Simulation summary

[PBEsol on HSE06 geometries] wurtzite aluminium nitride, Si–vacancy defect pair (Si_Al–V_Al), charge -1, spin 1/2, about C1 symmetry, nucleus: Si with 4 N at 1.68 to 1.81 Å, part of the defect, 5.02 Å from the atom with the most spin (remark: the isotropic part lacks core polarization): isotropic hyperfine interaction with the ²⁹Si nucleus = -0.49 MHz, A_dip(²⁹Si) (A∥ = A_iso + 2A_dip) = -0.16 MHz
[DD-r2SCAN] cubic Y2O3 in Ia-3, Sn on Y's site, on the Y site with 6 O neighbours at a mean 2.28 Å, net spin 1 μB at charge 0 and 0 μB at charge -1 (remark: one charge is never the lowest (negative U); the host also self-traps holes; such values missed their lab check): vertical emission energy for radiative capture of a hole by the defect in charge state -1 = 2.85 eV, vertical absorption energy for exciting a valence band electron to the defect at charge 0 = 5.79 eV
[DD-PBE0 on HSE06 geometries] β-Ga2O3 in C2/m, Fe on Ga's site next to interstitial H, charge 0, spin 2, on the Ga site with 6 O at a mean 2.00 Å, about C1 symmetry, nucleus: Fe with 6 O at 1.99 to 2.30 Å, part of the defect and with the most spin: Voronoi spin population of the atom = 3.710 electrons
[r2SCAN+rVV10] MgZnSe2 in P-4m2, K on Zn's site, an ordered alloy: number of unpaired electrons (q = 0) = 1, number of unpaired electrons (q = -1) = 0.0
[r2SCAN+rVV10] alpha-cristobalite SiO2 (101) surface carrying 4.9 × 10¹⁴ single silanols/cm², band of the bend of OH bonded to Si (mixed with the Si-O stretch of OH bonded to Si; motion of the slab's own bonds; the higher in wavenumber of 2 such; 4 modes per cell) at the reacting site before the step O-SiMe3* + AlCl3 → O-AlCl2* + SiMe3Cl (earlier: SiMe3(NMe2) binds at O-H and loses NMe2 as HNMe2), 1.6 nm² per periodic cell (remark: not checked against measurements): IR intensity per cell from the dynamic dipole normal to the surface = 14 km/mol
[B2GP-PLYP-D3(BJ)//ωB97X-D3(BJ)] gas-phase dissociative ionization e⁻ + CrO2(OH)(OiPr) → CrO2(OiPr) + OH⁺ + 2 e⁻ (remark: not checked against measurements; the double hybrid and the other functionals disagree; spin-contaminated): thermochemical threshold at 0 K = 19.08 eV
[harmonic transition-state theory on rev-vdW-DF2] the reaction CH3OH* → CH3* + OH* on Rh(211) precovered with 9.4 CO per nm², 1.07 nm² cell (remark: this method missed its lab check on clean surfaces' barriers; the layer rearranges into a higher form than its reference, and a lower one may exist): log10 kb (s⁻¹ per site, unit coverages) at 300 °C = -1.3
[PBEsol on rescaled r2SCAN geometries] Ta5N6 in P63/mcm, C trapped at a vacancy of Ta, the lowest of the inequivalent Ta sites, C next to 1 N, host N/Ta displaced off the lattice sites, including the vacancy's formation, C taken from CH4 with release of H2, removed Ta referred to the pure element (remark: not checked against measurements; the real crystal is probably full of vacancies, unlike this ideal one; a site further from the vacancy may bind it more): energy of solution ΔE_sol (ZPE not included) = 6.43 eV, dissolution energy with r2SCAN zero-point correction = 5.92 eV
[r2SCAN ΔSCF] ordered Hf0.5Zr0.5O2 in Pc, #7, La–Sc defect pair (La_Zr–Sc_Hf), polar orthorhombic phase, Hf and Zr in alternate (001) planes, charge 0, atom: O with 1 O at 1.49 Å, 1 Sc at 2.14 Å, 1 Zr at 2.15 Å and 1 La at 2.55 Å, 2.1 Å from the defect (remark: such values missed their lab check): initial-state O 1s binding-energy shift with respect to the corresponding site in the pristine crystal = 2.96 eV
[r2SCAN with HSE06 band edges] Ga3AlP4 in P-43m, Pt on Al's site, an ordered alloy (remark: a charge may not be stable): highest stable charge state = 2 e, lowest value of q among the stable charge states = -3 e
[DFT-r2SCAN] interstitial H in the GeO2/Ge(001) interface region, z = 0.3 Å into a-GeO2 (z = 0 at interface 2), nearest bonded atoms 1 O at q = +1 and 1 Ge at q = -1 (remark: one site in one model; one charge is only metastable; its rebonding leaves an atom further out short of a bond; the same calculation in HSE06 missed its lab check): +1/0 trap level above the germanium valence band edge = 1.24 eV, +1/-1 trap level above the germanium valence band edge = 0.70 eV
[DD-r2SCAN] rock-salt magnesia, Li–Sc defect pair (Li_Mg–Sc_Mg), most favourable atomic arrangement for each defect charge (remark: not checked against measurements): transition level ε(0/+1) measured from the VBM = 1.03 eV, rate of change with pressure of ET − EV for the (+1/0) level = -12 meV/GPa, pressure coefficient of EC − ε(+1/0) = 77 meV/GPa
[LAK ΔSCF on r2SCAN geometries] amorphous In-Ga-Zn oxide (In:Ga:Zn = 1:3:6), Ga atom (neighbours O at 1.80, 1.86 and 1.92 Å; H at 1.62 Å; nearest metal Zn at 2.89 Å; 1.6 Å from the defect) at an O vacancy holding two H (charge +2; as one H on metal and a hydroxyl; the missing O was bonded to 1 Ga and 3 Zn; nearest metals Ga at 1.6 Å, Zn at 2.1 Å, Zn at 2.1 Å, Zn at 2.6 Å and In at 3.4 Å) (remark: not checked against measurements; a learned potential made the glass; without the cell's charged background, about 0.2 eV higher per unit of positive charge): Ga 2p core-level shift (CLS) from the mean Ga binding energy in the pristine film = 0.62 eV
[DFT-r2SCAN] F-43m BP host with silicon incorporated at 1.56% of the phosphorus lattice positions (6.7×10²⁰ cm⁻³), neutral dopants in a periodic supercell, undoped r2SCAN lattice parameters, without SOC (remark: not checked against measurements): height of the valence-band maximum (VBM) above the Fermi energy = 0.217 eV, EC − EF = 1.557 eV
[DFT-r2SCAN] rearranged form of fluorinated wurtzite ZnO(10-10), with F, recoil ejection of Zn from the surface, kick along the outward normal to Zn, 4 Zn-F and 1 Zn-O bonds to the surface, 1.34 Å below the highest atom, 1.34 nm² cell at 0 K (remark: not checked against measurements): energy cost of removing a neutral zinc atom with all atomic positions fixed = 8.92 eV
[rev-vdW-DF2] the reaction Ru(acac)2(CO)2* + O* → Ru(acac)(CO)2* + CH3C(O)2CHC(CH3)O* on Ru(10-15) precovered with 5.9 O per nm², 1.69 nm² cell, acac: acetylacetonate (remark: the barrier may be too high, as the path starts above the reactants' lowest state; the saddle has no imaginary mode on a rigid slab; the layer rearranges into a higher form than its reference, and a lower one may exist; the search may have missed a lower arrangement of the layer; DFT didn't follow the whole path): Ru-O bond length in the transition state (breaking bond) = 2.25 Å, transition-state C–O distance for the bond being formed = 2.82 Å, q_ads(TS), net Bader charge = -1.80 e, ZPVE correction to the forward barrier height = -0.07 eV
[RPBE] C at the Σ5 (210)[001] symmetric tilt grain boundary in fcc Au, one solute atom per 0.76 nm² (remark: the same calculation in r2SCAN missed its lab check): solute trapping energy at the most stable trap site relative to an interstitial site in bulk Au, negative if trapped = -0.60 eV
[rev-vdW-DF2] bare WC(0001), ending in W, ordered monolayer of the amine C4H11N (R-NH2 → RNH2*, R = butyl), grafting density 4.55 molecules/nm², 1 per simulation cell (remark: not checked against measurements): energy of reaction per attached molecule starting from the unfunctionalised substrate and the gas (negative if downhill) = -1.40 eV, area-normalized reaction energy with respect to the uncoated substrate and the vapor (negative values favorable) = -6.4 eV/nm², work function of the unfunctionalized surface = 5.12 eV
[ωB97M-V/SMD//B3LYP-D4] Ta–N bond cleavage in TaO(OH)2-NHTaO(OH)2 (a cluster model of an oxidized tantalum nitride surface) by HF2⁻ in aqueous solution, 3 added explicit waters, c(etchant) = 1 mol/L, via initial addition of the new group to the metal (remark: this method missed its lab check; includes the metal's uptake of water; the metal may hold too few waters; forms with a further bridge, which can be much lower, were left out): TS1 electronic energy relative to the free reactants (Ta-F bond forms) = -177.1 kJ/mol, relative electronic energy of IM1 with the bond uncleaved and a new non-water group on the metal center (separated reactants as zero) = -249.6 kJ/mol, TS2 electronic energy relative to separated reactants (Ta-F bond forming, H transfer) = -204.1 kJ/mol, Eel(INT2) − Eel(separated reactants) with the bond intact and a new non-H2O ligand on the metal = -277.6 kJ/mol, electronic energy of the tantalum–nitrogen bond cleavage transition state (TS3) referenced to the infinitely separated reactants = -227.2 kJ/mol
[DFT-r2SCAN] wolfram in Pm-3n, #223, A15 structure, (011)[100] shear, all other stress components relaxed: G (small strain) = 108 GPa
[DFT-r2SCAN] a-InGaO (In:Ga = 1:2), O atom (bonded to 1 In and 2 Ga; to 1 In and 3 Ga without the defect; 2.74 Å from the defect) at interstitial H (charge +1; as a hydroxyl; nearest metals Ga at 2.5 Å, In at 2.6 Å, Ga at 2.6 Å, In at 2.7 Å and In at 2.9 Å) (remark: such values missed their lab check; a learned potential made the glass): nuclear quadrupole coupling constant C_Q of ¹⁷O = 4.79 MHz, ηQ = 0.48
[LAK on r2SCAN geometries] diamond (space group Fd-3m) doped with 0.781 at.% substitutional bismuth on carbon sites (1.4×10²¹ atoms/cm³), neutral dopants in a periodic supercell, undoped r2SCAN lattice parameters, without SOC (remark: not checked against measurements; its carriers are neither clearly free nor bound): doping-induced valence band edge shift (aligned at the host cores) = 0.253 eV, VBM spectral weight = 72 %, Bi character of the VBM = 9.4 %, valence band edge spin splitting (minority minus majority) = 0.027 eV, dopant-induced CB edge shift (host-core reference) = -0.109 eV, conduction-band-edge spectral weight after doping = 89 %
[r2SCAN on r2SCAN+rVV10 geometries] clean monoclinic HfO2(001) surface, surface Hf atom (bonded to 4 O and 3 H, and to B of the adsorbate; 0.8 Å below the adsorbate-free surface's top heavy atom) beside reacted B2H6 (split into BH2 (on Hf and O) and BH4 (on Hf)), adsorbed at a surface density of 0.95 × 10¹⁴ per cm² (remark: the surface is metastable, as it has a lower form; other products may be lower): Hf Bader charge (ground state) = 2.49 e, Bader charge on core-ionised Hf, counting the hole's positive charge = 2.61 e
[binary-encounter-Bethe (BEB) theory on G0W0 levels//ωB97X-D3(BJ)] gaseous InMe(NMe2), name: (dimethylamido)(methyl)indium (remark: not checked against measurements): total electron-impact ionization cross section Q_ion(50 eV) = 16.4 Å², total electron-impact ionization cross section Q_ion(70 eV) = 17.2 Å², total electron-impact ionization cross section Q_ion(100 eV) = 16.6 Å², total electron-impact ionization cross section Q_ion(200 eV) = 13.3 Å², total electron-impact ionization cross section Q_ion(500 eV) = 7.88 Å², total electron-impact ionization cross section Q_ion(1000 eV) = 4.82 Å²